- CoB [Pnma]: vdW-DF-cx theoretical band gap 0.00 eV [lab value: band gap 0 eV (a metal, no gap)]
- Fe (111) [Fm-3m], 9.8 Å film: PBEsol (remark: doubtful) work function 5.28 eV [lab value: Fe (Im-3m): work function 4.3 eV (single crystal, (111) face)]
- Li3Ag [Fm-3m]: r2SCAN bulk modulus 27 GPa
- Ta3Al3N8 [Pm], neutral missing Al atom (site 3 of 3), 42-atom cell: PBE theoretical widest gap near the Fermi level 0.961 eV, theoretical gap between filled and empty levels 0.000 eV
- Mg2GeSiN4 [I-4]: PBE theoretical widest gap near the Fermi level 3.538 eV, theoretical gap between filled and empty levels 3.538 eV
- GaInB2P2Sb2 [P3m1], Si replacing In (site 2 of 2), 25% Si: PBE theoretical gap between filled and empty levels 0.000 eV
- GeSiN2O [Cc]: BLYP (remark: doubtful: it includes the strain energy of another functional's geometry) formation energy -1.03 eV per atom
- Co6Fe [R-3]: PBEsol volume 10.5 Å³ per atom